Simulation summary

Calculations on CaLa3H11 (Pm-3m) with r2SCAN yield an E_form of -0.66 eV/atom.
With VASP (r2SCAN), we obtain for +0.45% strained GaP with Mg doping of 1.2 × 10¹⁶ cm⁻³ a dopant ionization energy of 46.0 meV, a square root of the mean-square radius of 2.45 nm and a freezeout temperature of 115 K.
With VASP (r2SCAN), we obtain for InP doped with zinc to a concentration of 9×10¹⁴ cm⁻³ at a strain of +0.53% a dopant ionization energy of 38.8 meV, a square root of the mean-square radius of 2.61 nm and a freezeout temperature of 72.2 K.
Calculations on IrIn2 (Fm-3m) with PBE yield a magnetic moment of 0.00 Bohr magnetons per atom.
Calculations on the compound AlY[Ir(CN)6]2 with our DFT code (PBE-D3) yield a bulk modulus under hydrostatic strain of 26.9 GPa, a H2O binding strength of 51.3 kJ/mol and a theoretical density of 2.46 g/cm³.
With HSE06, we obtain for GaRhF6 (R-3, No. 148) a magnetic moment of 0.00 Bohr magnetons per atom.
Calculations on NpO3F (Immm, No. 71) with HSE06 yield a calculated Eg (direct) of 2.89 eV.
With r2SCAN, we obtain for the (110) surface of Ba2PdAg (Fm-3m) a surface energy of 0.48 J m⁻².
Calculations on CdThTeO6 (P312, No. 149) with r2SCAN+rVV10, averaged at 300 K yield a mean hole effective mass mh* of 4.61 mₑ.
Calculations on LaIr (P4/mmm) with r2SCAN+rVV10 yield a magnetic moment of 0.00 Bohr magnetons per atom.
Calculations on the (01-12) facet of Pd2ZrAl (R-3m, No. 166) with r2SCAN yield a surface energy of 1.85 J m⁻².
Calculations on Mg2TiNi2 (P4/mmm) with r2SCAN yield a magnetic moment of 0.00 Bohr magnetons per atom.
With r2SCAN, we obtain for PbTm2S4 (Pnma, No. 62) an E_form of -1.92 eV/atom.
With PBE, we obtain for the (0001) facet of YZr2Mo6 (P-3m1, No. 164) (another cut) a surface energy of 1.91 J m⁻².
With PBE, we obtain for NiBe3 (Pm-3m) a theoretical density of 4.18 g/cm³, a decomposition energy (negative if stable) of 39 meV atom⁻¹, a cohesive energy (E_coh) of 4.25 eV/atom and a DOS(EF) of 0.32 per eV per atom.
With r2SCAN, we obtain for Th3C2N (P-3m1, No. 164) an E_form of -0.88 eV/atom.
With r2SCAN+rVV10, we obtain for Ca2ZnBi2 (Cmc21, No. 36) a V/N of 29.1 A^3/atom.
Calculations on the (001) facet of Li2Nb8Rh7Pt2 (I4/mmm, No. 139) with r2SCAN+rVV10 yield an E_vac − EF of 3.03 eV.
Calculations on BaGaSnH (P3m1, No. 156) with r2SCAN+rVV10 yield a V/N of 23.8 A^3/atom.
With our DFT code (PBEsol), we obtain for Si: silicon with 1 As added and 3 Si removed, in charge state −2, structure 53152e an energy relative to the starting structure of -0.80 eV.
With HSE06, we obtain for Sr2(CN2)Cl2 (C2/m) a calculated Eg (direct) of 5.91 eV.
With r2SCAN, we obtain for LuZrPd2 (P4/mmm) a magnetic moment of 0.00 Bohr magnetons per atom.
With r2SCAN+rVV10, we obtain for the (221) facet of Pb3Sn (Pm-3m, No. 221) a surface energy of 0.47 J m⁻².
With r2SCAN+U, we obtain for Sr6Ni4Ga2O17 (P-6m2) (no spin) a V/N of 12.8 A^3/atom.
Calculations on aluminum antimonate (R32, No. 155) with r2SCAN+rVV10 (remark: or more) yield an effective hole mass mh* along the direction of largest mass of 50 mₑ.
With r2SCAN+rVV10, we obtain for the (100) surface of cubic perovskite CsCaF3 (Pm-3m) a surface energy of 0.53 J m⁻².
Calculations on the (10-12) facet of CaZnSi (P63/mmc, No. 194) with r2SCAN yield a surface energy of 1.06 J m⁻².
With r2SCAN, we obtain for the (110) facet of BaPtSi3 (I4mm, No. 107) an E_vac − EF of 3.43 eV.
With PBE, we obtain for the (130) facet of CuZn2Te3 (Cmc21, No. 36) a surface energy of 0.25 J m⁻².
With r2SCAN, we obtain for Sr2InN (Cmcm) a magnetic moment of 0.00 Bohr magnetons per atom.
Calculations on SrPt2Si2 (P4/nmm, No. 129) with r2SCAN yield an E_form of -0.98 eV/atom.
Calculations on TbThAl6 (P-6m2, No. 187) with r2SCAN yield a theoretical density of 5.60 g/cm³, a decomposition energy (negative if stable) of 2 meV atom⁻¹ and a DOS(EF) of 0.16 per eV per atom.